Simulation summary

compound  case  method  remark  Gibbs free energy of the product complex relative to the separated reactants at 25 °C [kJ mol⁻¹]
the aqueous cleavage of the Ge-Si bond of Ge(SiH3)(OH)2-SiH3 (a cluster model of SiGe) by OH⁻  6 further explicit waters, etchant at 1 mol/L, associative path  ωB97M-V/C-PCM//B3LYP-D4  this method missed its lab check  -31.9
the aqueous cleavage of the Ge-Ge bond of Ge(GeH3)(OH)2-GeH3 (a cluster model of germanium) by OH⁻  6 further explicit waters, etchant at 1 mol/L, associative path  ωB97M-V/C-PCM//B3LYP-D4  this method missed its lab check  -16.4
wet-etch step in which HF in water breaks the Ge-Si bond of the SiGe cluster model GeHF<sub>2</sub>-SiH<sub>3</sub>  3 further explicit waters, etchant at 1 mol/L, direct path with no adduct  DLPNO-CCSD(T)/CBS//B3LYP-D4 plus ωB97M-V/SMD solvation  this method missed its lab check  9.7
Si–O bond scission in Si(CH<sub>3</sub>)<sub>3</sub>-OH, a molecular model of low-k organosilicate glass, via acidic hydrolysis with H<sub>3</sub>O⁺ in water  3 further explicit waters, etchant at 1 mol/L, direct path with no adduct  ωB97M-V/C-PCM//B3LYP-D4  this method missed its lab check; a structure keeps a stray imaginary mode; probably too high, as the hydronium must stay beside the bond  26.6
Si–Si bond scission by aqueous HF<sub>2</sub>⁻ in Si(OH)<sub>3</sub>-Si(SiH<sub>3</sub>)<sub>2</sub>GeH<sub>3</sub> (SiGe cluster model)  3 further explicit waters, etchant at 1 mol/L, associative path  ωB97M-V/SMD//B3LYP-D4  this method missed its lab check  -99.6
the aqueous cleavage of the Si-N bond of Si(NHSiH3)F2-NHSiH3 (a cluster model of silicon nitride) by water (helped by NH3)  3 further explicit waters, etchant at 1 mol/L, associative path  ωB97M-V/SMD//B3LYP-D4  this method missed its lab check  -42.6
HF-aided breaking of the Si-F bond of Si(OH)<sub>2</sub>F-F by H2O under aqueous conditions  3 further explicit waters, etchant at 1 mol/L, associative path  ωB97M-V/SMD//B3LYP-D4  this method missed its lab check  33.4
aqueous Si–N hydrolysis of the SiF3-NHSi(OH)3 cluster model of SiN_x with water as the attacking species  pure water, 3 explicit water molecules added, via the associative pathway  r2SCAN-D4/SMD//B3LYP-D4  this method missed its lab check  -62.3
H<sub>3</sub>PO<sub>4</sub>-induced In–O bond scission in In(OH)<sub>2</sub>(H<sub>2</sub>O)-OSi(OH)<sub>3</sub> (a cluster representing indium silicate) in water  3 further explicit waters, etchant at 1 mol/L, a path on which the metal first binds the new group  LC-ωPBE-D3(BJ)/SMD//B3LYP-D4  this method missed its lab check; includes the metal's uptake of water; the metal may hold too few waters; forms with a further bridge, which can be much lower, were left out  -71.3
aqueous-phase scission of the silicon–oxygen bond in Si(OSiH<sub>3</sub>)F<sub>2</sub>-OSiH<sub>3</sub> (a molecular model for SiO<sub>2</sub>) by the HF<sub>2</sub>⁻ ion  1 further explicit water, etchant at 1 mol/L, associative path  r2SCAN-D4/SMD//B3LYP-D4  this method missed its lab check; with so few waters the separated reactants lie too high, so the etchant seems too reactive  -15.0
aqueous-phase scission of the yttrium–oxygen bond in Y(OH)<sub>2</sub>(H<sub>2</sub>O)-OY(OH)<sub>2</sub>(H<sub>2</sub>O) (a molecular model for Y<sub>2</sub>O<sub>3</sub>) by the OH⁻ ion  3 further explicit waters, etchant at 1 mol/L, hydrolysis  LC-ωPBE-D3(BJ)/SMD//B3LYP-D4  this method missed its lab check; includes the metal's uptake of water; the metal may hold too few waters; forms with a further bridge, which can be much lower, were left out  -39.8
SiF<sub>3</sub>–NHCH<sub>3</sub> + H<sub>3</sub>O⁺(aq) (Si–N acid hydrolysis, SiCN cluster model)  3 further explicit waters, etchant at 1 mol/L, associative path  LC-ωPBE-D3(BJ)/SMD//B3LYP-D4  this method missed its lab check; probably too high, as the hydronium must stay beside the bond  -70.9
Si–N bond-breaking reaction between HF and Si(NH<sub>2</sub>)<sub>2</sub>(OH)-NHSiH<sub>3</sub> (silicon nitride in the cluster approximation) under aqueous conditions  1 further explicit water, etchant at 1 mol/L, associative path  DLPNO-CCSD(T)/CBS//B3LYP-D4 plus ωB97M-V/SMD solvation  this method missed its lab check  -76.2
Sn–N bond cleavage in Sn(OH)<sub>3</sub>-NHSn(OH)<sub>3</sub> (a cluster model of an oxidized tin nitride surface) by HF<sub>2</sub>⁻ in aqueous solution  3 further explicit waters, etchant at 1 mol/L, a path on which the metal first binds the new group  ωB97M-V/C-PCM//B3LYP-D4  this method missed its lab check; includes the metal's uptake of water; the metal may hold too few waters; forms with a further bridge, which can be much lower, were left out  -191.2
the aqueous cleavage of the Si-Ge bond of SiH2(GeH3)-GeH3 (a cluster model of SiGe) by F⁻  6 further explicit waters, etchant at 1 mol/L, associative path  LC-ωPBE-D3(BJ)/SMD//B3LYP-D4  this method missed its lab check  -14.8
the aqueous cleavage of the Si-N bond of Si(NH2)2(OH)-N(SiH3)2 (a cluster model of silicon nitride) by two HF  3 further explicit waters, etchant at 1 mol/L, its parts already together, associative path  ωB97M-V/C-PCM//B3LYP-D4  this method missed its lab check  -124.3